First-principles data

## corundum-type gallia, Ga vacancy, q = -3, w/o free-carrier scattering, directional avg.
r2SCAN + T-matrix and Boltzmann transport results
remark: this method missed its lab check on dopants that give free carriers; the defect's scattering is probably a little low; the change in the bonds probably reaches beyond the atoms calculated; a lower structure may have been missed; this charge state may not be the stable one
defect concentration for a 10% reduction in lattice thermal conductivity at 300 K: 4.1e+19 per cm³
defect concentration for a 50% reduction in lattice thermal conductivity at 300 K: 6.6e+20 per cm³

## beta-silicon nitride, vanadium incorporated on the Si sublattice, q = -1, S = 2/2, without phonon–carrier scattering, orientational average
PBEsol (partly with r2SCAN force constants) + T-matrix and Boltzmann transport results
remark: the same calculation in r2SCAN missed its lab check on dopants that give free carriers; the defect's scattering is probably a little low; leaves out scattering by the defect's spin or reorientation; this method makes the pure crystal's conductivity far too high; a defect's relative effect may be much too large
defect concentration for a 10% reduction in lattice thermal conductivity at 300 K: 4.1e+18 per cm³
defect concentration for a 50% reduction in lattice thermal conductivity at 300 K: 6.1e+19 per cm³

## bixbyite In2O3 in Ia-3, Fe on In's site, S6-symmetric In site, charge +2, 3 unpaired electrons, no free-carrier scattering
HSE06 (partly with r2SCAN force constants) + T-matrix and Boltzmann transport results
remark: the same calculation in r2SCAN missed its lab check on dopants that give free carriers; the defect's scattering is probably a little low; leaves out scattering by the defect's spin or reorientation; the change in the bonds probably reaches beyond the atoms calculated
defect concentration for a 10% reduction in lattice thermal conductivity at 300 K: 9.8e+19 per cm³

## zinc-blende silicon carbide, Co incorporated on the Si sublattice, defects of charge +1, ignoring scattering from mobile carriers
r2SCAN + T-matrix and Boltzmann transport results
remark: this method missed its lab check on dopants that give free carriers; the defect's scattering is probably a little low; may not be converged in the phonon mesh
defect concentration for a 10% reduction in lattice thermal conductivity at 300 K: 6.2e+18 per cm³
defect concentration for a 50% reduction in lattice thermal conductivity at 300 K: 1.3e+20 per cm³

## C in Fd-3m, interstitial Fe, charge -2, no free-carrier scattering
r2SCAN + T-matrix and Boltzmann transport results
remark: this method missed its lab check on dopants that give free carriers
defect concentration for a 10% reduction in lattice thermal conductivity at 300 K: 8.2e+17 per cm³
defect concentration for a 50% reduction in lattice thermal conductivity at 300 K: 1.1e+19 per cm³

## w-aluminum nitride, Bi incorporated on the Al sublattice, defect charge q = 0, orientation-averaged
PBEsol (partly with r2SCAN force constants) + T-matrix and Boltzmann transport results
remark: the same calculation in r2SCAN missed its lab check
defect concentration for a 10% reduction in lattice thermal conductivity at 300 K: 1.4e+18 per cm³
defect concentration for a 50% reduction in lattice thermal conductivity at 300 K: 3.1e+19 per cm³

## MgO in Fm-3m, interstitial Fe, charge +1, 3 unpaired electrons, no free-carrier scattering
HSE06 (partly with r2SCAN force constants) + T-matrix and Boltzmann transport results
remark: the same calculation in r2SCAN missed its lab check on dopants that give free carriers; the defect's scattering is probably a little low; leaves out scattering by the defect's spin or reorientation; rough, as an atom is too loosely held to be harmonic
defect concentration for a 10% reduction in lattice thermal conductivity at 300 K: 1.3e+19 per cm³
defect concentration for a 50% reduction in lattice thermal conductivity at 300 K: 1.4e+20 per cm³

## zinc-blende aluminum arsenide in F-43m, Ge incorporated on the As sublattice, defects of charge -1, ignoring scattering from mobile carriers
PBEsol (partly with r2SCAN force constants) + T-matrix and Boltzmann transport results
remark: the same calculation in r2SCAN missed its lab check on dopants that give free carriers; the defect's scattering is probably a little low; the change in the bonds probably reaches beyond the atoms calculated
defect concentration for a 10% reduction in lattice thermal conductivity at 300 K: 6.1e+19 per cm³

## diamond-cubic germanium, Mo at a substitutional site, neutral defect with 2 unpaired electrons
r2SCAN + T-matrix and Boltzmann transport results
remark: this method missed its lab check; leaves out scattering by the defect's spin or reorientation
defect concentration for a 10% reduction in lattice thermal conductivity at 300 K: 1.5e+19 per cm³
defect concentration for a 50% reduction in lattice thermal conductivity at 300 K: 3.2e+20 per cm³

## boron nitride in F-43m, Fe incorporated on the B sublattice, neutral defect with 5 unpaired electrons
HSE06 (partly with r2SCAN force constants) + T-matrix and Boltzmann transport results
remark: the same calculation in r2SCAN missed its lab check; leaves out scattering by the defect's spin or reorientation
defect concentration for a 10% reduction in lattice thermal conductivity at 300 K: 3e+18 per cm³
defect concentration for a 50% reduction in lattice thermal conductivity at 300 K: 6e+19 per cm³

## diamond cubic silicon in Fd-3m, Ag interstitial defect, defects of charge +1, ignoring scattering from mobile carriers
PBEsol (partly with r2SCAN force constants) + T-matrix and Boltzmann transport results
remark: the same calculation in r2SCAN missed its lab check on dopants that give free carriers
defect concentration for a 10% reduction in lattice thermal conductivity at 300 K: 2.1e+18 per cm³
defect concentration for a 50% reduction in lattice thermal conductivity at 300 K: 5.7e+19 per cm³

## wurtzite gallium(III) nitride in P63mc, B incorporated on the N sublattice, q = +4, B relaxed off-site to a vacancy–interstitial-like geometry, no electron–phonon scattering, isotropic average
r2SCAN + T-matrix and Boltzmann transport results
remark: this method missed its lab check on dopants that give free carriers; the defect's scattering is probably a little low; rough, as a distortion around the defect is nearly unstable
defect concentration for a 10% reduction in lattice thermal conductivity at 300 K: 9.1e+17 per cm³
defect concentration for a 50% reduction in lattice thermal conductivity at 300 K: 1.5e+19 per cm³

## α-aluminium oxide, In incorporated on the Al sublattice, defect charge q = 0, orientation-averaged
HSE06 (partly with r2SCAN force constants) + T-matrix and Boltzmann transport results
remark: the same calculation in r2SCAN missed its lab check
defect concentration for a 10% reduction in lattice thermal conductivity at 300 K: 2.4e+19 per cm³
defect concentration for a 50% reduction in lattice thermal conductivity at 300 K: 4.6e+20 per cm³

## zinc-blende aluminium phosphide, W incorporated on the Al sublattice, q = +1, 2S = 2, no scattering by free electrons or holes
r2SCAN + T-matrix and Boltzmann transport results
remark: this method missed its lab check on dopants that give free carriers; the defect's scattering is probably a little low; leaves out scattering by the defect's spin or reorientation
defect concentration for a 10% reduction in lattice thermal conductivity at 300 K: 1.6e+18 per cm³
defect concentration for a 50% reduction in lattice thermal conductivity at 300 K: 4.2e+19 per cm³

## zinc-blende BP in F-43m, Y on B's site, neutral, Y relaxed off the site
PBEsol (partly with r2SCAN force constants) + T-matrix and Boltzmann transport results
remark: the same calculation in r2SCAN missed its lab check; may not be converged in the phonon mesh; from a small supercell, whose images affect the defect strongly
defect concentration for a 10% reduction in lattice thermal conductivity at 300 K: 1.2e+18 per cm³
defect concentration for a 50% reduction in lattice thermal conductivity at 300 K: 1.7e+19 per cm³

## wurtzite indium(III) nitride in P63mc, Ga incorporated on the In sublattice, defect charge q = 0, orientation-averaged
PBEsol (partly with r2SCAN force constants) + T-matrix and Boltzmann transport results
remark: the same calculation in r2SCAN missed its lab check; the host's gap nearly or wholly closes in this functional
defect concentration for a 10% reduction in lattice thermal conductivity at 300 K: 1.2e+19 per cm³
defect concentration for a 50% reduction in lattice thermal conductivity at 300 K: 2.6e+20 per cm³

## zinc-blende boron arsenide, Co incorporated on the B sublattice, q = -1, 2S = 3, no scattering by free electrons or holes
PBEsol (partly with r2SCAN force constants) + T-matrix and Boltzmann transport results
remark: the same calculation in r2SCAN missed its lab check on dopants that give free carriers; leaves out scattering by the defect's spin or reorientation; from a small supercell, whose images affect the defect strongly
defect concentration for a 10% reduction in lattice thermal conductivity at 300 K: 6.1e+17 per cm³
defect concentration for a 50% reduction in lattice thermal conductivity at 300 K: 7e+18 per cm³

## zinc-blende GeSi in F-43m, Sn on Ge's site, ordered model, neutral
PBEsol (partly with r2SCAN force constants) + T-matrix and Boltzmann transport results
remark: the same calculation in r2SCAN missed its lab check; the real, disordered material conducts heat much less well
defect concentration for a 10% reduction in lattice thermal conductivity at 300 K: 9.5e+18 per cm³
defect concentration for a 50% reduction in lattice thermal conductivity at 300 K: 1.8e+20 per cm³

## zinc-blende gallium(III) arsenide, W incorporated on the Ga sublattice, q = +1, 2S = 2, no scattering by free electrons or holes
r2SCAN + T-matrix and Boltzmann transport results
remark: this method missed its lab check on dopants that give free carriers; the defect's scattering is probably a little low; leaves out scattering by the defect's spin or reorientation
defect concentration for a 10% reduction in lattice thermal conductivity at 300 K: 1.3e+19 per cm³
defect concentration for a 50% reduction in lattice thermal conductivity at 300 K: 1.8e+20 per cm³

## indium gallium zinc oxide in R3m, Fe interstitial defect, ordered host, defect charge +3, spin moment 5 μB per defect, carrier scattering of phonons omitted, direction-averaged
HSE06 (partly with r2SCAN force constants) + T-matrix and Boltzmann transport results
remark: the same calculation in r2SCAN missed its lab check on dopants that give free carriers; the defect's scattering is probably a little low; leaves out scattering by the defect's spin or reorientation; the real, disordered material conducts heat much less well
defect concentration for a 10% reduction in lattice thermal conductivity at 300 K: 1.2e+19 per cm³
defect concentration for a 50% reduction in lattice thermal conductivity at 300 K: 2.7e+20 per cm³

## zincite (zinc(II) oxide), Ge incorporated on the Zn sublattice, q = +2, w/o free-carrier scattering, directional avg.
r2SCAN + T-matrix and Boltzmann transport results
remark: this method missed its lab check on dopants that give free carriers; the defect's scattering is probably a little low
defect concentration for a 10% reduction in lattice thermal conductivity at 300 K: 3.4e+19 per cm³
defect concentration for a 50% reduction in lattice thermal conductivity at 300 K: 4.7e+20 per cm³

## ZB indium(III) phosphide, As incorporated on the In sublattice, electrically neutral
r2SCAN + T-matrix and Boltzmann transport results
remark: this method missed its lab check
defect concentration for a 10% reduction in lattice thermal conductivity at 300 K: 5.1e+17 per cm³
defect concentration for a 50% reduction in lattice thermal conductivity at 300 K: 1.4e+19 per cm³

## zinc-blende aluminum antimonide, As incorporated on the Al sublattice, electrically neutral
PBEsol (partly with r2SCAN force constants) + T-matrix and Boltzmann transport results
remark: the same calculation in r2SCAN missed its lab check; from a small supercell, whose images affect the defect strongly
defect concentration for a 10% reduction in lattice thermal conductivity at 300 K: 3.1e+18 per cm³
defect concentration for a 50% reduction in lattice thermal conductivity at 300 K: 6e+19 per cm³